First-principles data

compound & symmetry & theory & result \\
\hline
LiBiI4 & P2/m & r²SCAN+rVV10 & valence band DOS mass 1.6 m_0; effective density of states in the valence band at room temperature 5.2e+19 cm^-3; energy offset between the first and second valence bands 0.04 eV \\
NbRuTe & R-3m & r²SCAN+rVV10 & free-carrier plasma energy without interband screening 2.59 eV; minimum principal-axis bare plasma energy ħω_p,min 0.90 eV; lowest plasmon energy 0.75 eV; width of the transparent region above the plasmon frequency 0.15 eV; total solar absorptance of an opaque surface 58 %; visible light transmission (VLT) through a 10 nm film 25 % \\
RbRh$_4$O$_8$ & C2/m & HSE06 hybrid DFT & calculated smallest direct band-gap energy E$_g$,dir 0.14 eV \\
MgTaF$_6$ & C2/m & r2SCAN meta-GGA & heat of formation -3.48 eV/atom \\